DFT results

At the PBEsol level, NiCoZr2Ge2 (space group P-4m2, tetragonal) shows a calculated band gap of 0.0 eV.
According to WC, a (110)-oriented surface of NiRuY2 (space group Fm-3m, cubic) (9.5 Å film) has a calculated band gap of 0.0 eV.
At the HSE06 level, a (111) film of V (about 8 Å thick, with Ta for the outermost V) shows a calculated band gap of 0.0 eV.
According to OFR2, InPt9Ti2 (space group P4/mmm, tetragonal) has a calculated band gap of 0.0 eV.
At the PBEsol level, a film, in (11-20) orientation, of Zn2MgSrGe2 (about 9 Å thick (on the ordered crystal's own axes), with In for the outermost Zn) shows a calculated band gap of 0.0 eV.
According to r²SCAN-L, Ag4YLa3O4 (space group I4mm, tetragonal) has a calculated band gap of 0.0 eV.
According to r2SCAN, a (101)-oriented surface of La2MgP2 (space group P4/mbm, tetragonal) (10.6 Å film) (remark: doubtful: the gap is so narrow that the bands may be crossed or inverted) has a calculated band gap of 0.1 eV.
At the GW (G0W0@r²SCAN) level, Co4AsP3S4 (space group Cm) (remark: doubtful) shows a calculated band gap of 1.1 eV.
At the HSE06 level, MgHfCuZn (space group F-43m) shows a calculated band gap of 0.0 eV.
According to PBEsol, a (110)-oriented surface of HoOH (space group F-43m, cubic) (5.5 Å film) (remark: doubtful: the run may have ended in a false, metastable or unconverged electronic or spin state) has a calculated band gap of 0.3 eV.
According to HSE06, a (100)-oriented surface of uranium nitride chloride (space group P4/nmm, tetragonal) (3.8 Å film) (remark: doubtful) has a calculated band gap of 2.4 eV.
According to HSE06, YAlC (space group Cmcm) has a calculated band gap of 0.0 eV.
According to PBEsol, RhTeBr (space group R3m, rhombohedral) has a calculated band gap of 1.0 eV.
According to HSE06, FePbO3 (space group R-3) (remark: doubtful: the run may have ended in a false, metastable or unconverged electronic or spin state) has a calculated band gap of 1.4 eV.
At the HSE06 level, the (100) surface of Sb5Se5S2 (space group C2/m) (19.7 Å film) shows a calculated band gap of 0.0 eV.
At the HSE06 level, GaZn8Ca2Sr (space group R-3m, rhombohedral) shows a calculated band gap of 0.0 eV.
At the HSE06 level, a (100)-oriented surface of InZrTe (space group I4/mmm, tetragonal) (8.0 Å film) shows a calculated band gap of 0.0 eV.
According to HSE06, a (110)-oriented surface of GaAgAuSc (space group F-43m, cubic) (9.2 Å film) has a calculated band gap of 0.0 eV.
At the r²SCAN+rVV10 level, half-Heusler BiCoZr shows a calculated band gap of 1.1 eV.
At the HSE06 level, Ge2SeTe (space group R3m, rhombohedral) shows a calculated band gap of 0.8 eV.
According to vdW-DF-cx, a (001)-oriented surface of TaTiSb (space group I4/mmm, tetragonal) (14.3 Å film) has a calculated band gap of 0.0 eV.
At the N12 level, ScInCr2O8 (space group P-3m1) shows a calculated band gap of 2.0 eV.
According to LDA, Ta2SbO7F (space group Cmmm, orthorhombic) has a calculated band gap of 1.1 eV.
At the HSE06 level, a (110)-oriented surface of AlAu3Pd (space group C2/m, monoclinic) (11.4 Å film) shows a calculated band gap of 0.0 eV.